trigonal Hg2CdMgTe4 (P3m1, no. 156); HSE06; theoretical Eg 0.6 eV
triclinic C10HgMn2O10 (P-1, no. 2), at 1.5 GPa; HSE06; theoretical Eg 3.8 eV
Hg8SSe7 (P3m1), on the lattice of Cd8SSe7; HSE06; theoretical Eg 0.0 eV
tetragonal SnMg2SiN4 (I-42m, no. 121), +0.5% uniaxial strain along [001]; DSH; theoretical Eg 3.2 eV
tetragonal In2Pt (I4/mcm, no. 140), on the lattice of RhIn2; HSE06; theoretical Eg 0.0 eV
orthorhombic NiRu5W2 (Amm2, no. 38); HSE12; theoretical Eg 0.0 eV
cubic In12Cr (Im-3, no. 204); PBEsol (remark: not the ground state); theoretical Eg 0.0 eV
orthorhombic C2N2 (Pbca, no. 61), -1% biaxial strain in the (001) plane; HSEsol; theoretical Eg 6.2 eV
orthorhombic SnPb2S3 (Pmmn, no. 59), +1% biaxial strain in the (001) plane; evGW0@r2SCAN; theoretical Eg 1.2 eV
tetragonal Zn4Sc3 (I4/mmm, no. 139); HSE03; theoretical Eg 0.0 eV
KCuH3 (I4/mmm), on the lattice of KAuH3; HSEsol; theoretical Eg 2.3 eV
triclinic ScHf3Ge4Sb4 (P-1, no. 2); PBEsol; theoretical Eg 0.0 eV
Sc3Au4 (I4/mmm); HSE03; theoretical Eg 0.0 eV
Nb2Rh2In (I4/mmm); PBEsol; theoretical Eg 0.0 eV
NiAs-type SnIr; sX-LDA; theoretical Eg 0.0 eV
cubic Zn12Cr (Im-3, no. 204); r2SCAN (remark: not the ground state); theoretical Eg 0.0 eV